compound	symmetry	system	functional	remark	result
m-hafnium oxide	-	interstitial Hf, M_tot = 1 μ_B at q = +1, M_tot = 0 μ_B at q = 0, metastable state at q = 0	HSE06	the host also self-traps holes; such values missed their lab check	photoluminescence linewidth at 0 K for recombination of a valence-band hole with the defect in charge state 0 0.45 eV
4H-silicon carbide	P6₃mc	complex formed by B incorporated on the Si sublattice and a C vacancy, on the hexagonal site of C and the quasi-cubic site of Si, magnetic moment 0 μB at charge +1 and 1 μB at charge 0, metastable configuration at charge +1	DD-r2SCAN	such values missed their lab check	spectral width of the emission at T = 0 K (e⁻ capture, initial q = +1) 0.35 eV; photoluminescence linewidth at 0 K for recombination of a valence-band hole with the defect in charge state 0 0.39 eV
wurtzite gallium nitride	-	Pd incorporated on the Ga sublattice, net spin moment: 3 μB for charge 0, 2 μB for charge -1	HISS	such values missed their lab check	spectral width of the emission at T = 0 K (e⁻ capture, initial q = 0) 0.43 eV; photoluminescence linewidth at 0 K for recombination of a valence-band hole with the defect in charge state -1 0.40 eV
diamond cubic silicon	-	Fe interstitial, net spin moment: 3 μB for charge +1, 2 μB for charge 0	HISS	this level is far from its measurements; such values missed their lab check	photoluminescence linewidth at 0 K for recombination of a valence-band hole with the defect in charge state 0 0.14 eV
β-silicon nitride	-	Sb incorporated on the Si sublattice, net spin moment: 0 μB for charge -1, 1 μB for charge -2	HSE06	it has rearranged away from the named sites; such values missed their lab check	photoluminescence linewidth at 0 K for recombination of a valence-band hole with the defect in charge state -2 0.55 eV
α-Al2O3	R-3c	Fe on Al's site, net spin 5 μB at charge 0 and 4 μB at charge -1	HISS	such values missed their lab check	spectral width of the emission at T = 0 K (e⁻ capture, initial q = 0) 0.76 eV; photoluminescence linewidth at 0 K for recombination of a valence-band hole with the defect in charge state -1 0.75 eV
diamond-cubic Ge	Fd-3m	Ag on Ge's site, net spin 1 μB at charge 0 and 2 μB at charge -1	r2SCAN	the spin is unsure; depends on the cell's size; such values missed their lab check	spectral width of the emission at T = 0 K (e⁻ capture, initial q = 0) 0.05 eV
α-quartz SiO2	P3221	P on Si's site next to a vacancy of O, net spin 1 μB at charge 0 and 0 μB at charge -1, in a metastable form at charge -1	DD-r2SCAN	such values missed their lab check	spectral width of the emission at T = 0 K (e⁻ capture, initial q = 0) 0.67 eV; photoluminescence linewidth at 0 K for recombination of a valence-band hole with the defect in charge state -1 0.64 eV